First-principles data

Within r²SCAN on HSE06 geometries, the chlorine–hydrogen complex (Cl<sub>O</sub>–H<sub>i</sub>) in baddeleyite (zirconia) (charge +1, spin 1/2, on the O site with 3 Zr at a mean 2.09 Å, about C1 symmetry, nucleus: Zr with 7 O at 2.05 to 2.29 Å, 3.17 Å from the atom with the most spin) (remark: hardly checked against measurements for such a metal; this charge is never the stable one; much of the isotropic part may be the PAW potential's error; the isotropic part is numerically unsure by about 3 MHz; the orbital term is left out, and may be large; the isotropic part lacks core polarization; in a test radical the isotropic part was over 25% off the all-electron value) is found to have a ⁹¹Zr Fermi contact term A<sub>iso</sub> of 24.4 MHz.